Computed values

According to PBEsol, NaCoCl3 (Cmcm) (-0.8% biaxial strain in the (001) plane) has a distance from Na to its farthest first-shell neighbor of 3.076 Å. According to r2SCAN, Na5H7Se4O18 (P-1) (-1.2% biaxial strain in the (010) plane) has a distance from Na to its farthest first-shell neighbor of 2.923 Å and a lattice strain perpendicular to the (010) planes of 0.877 %. At the PBEsol level, NaHZnSiO4 (P212121) (+2.25% biaxial strain in the (100) plane) shows a distance from Na to its farthest first-shell neighbor of 2.844 Å and a lattice strain perpendicular to the (100) planes of -1.564 %. At the PBEsol level, monoclinic sodium hydroxide (-1.5% uniaxial strain along [010]) shows a distance from Na to its farthest first-shell neighbor of 2.763 Å and an avg. transverse strain εT of 0.279 %. At the PBE level, Na4TeO5 (P-1, #2) shows a distance from Na to its farthest first-shell neighbor of 2.701 Å. According to PBEsol, orthorhombic sodium tantalate (Pnma, #62) (at 6 GPa) has a distance from Na to its farthest first-shell neighbor of 2.683 Å and a ΔV/V0 of -4.263 %.